| crystal | symmetry | case | theory | density of states within about 0.2 eV of the Fermi level [states/eV per atom] |
|---|---|---|---|---|
| tetragonal ScY4As5 (001) surface | I4/m, no. 87 | 8.5 Å slab | HLE17 | 0.031 |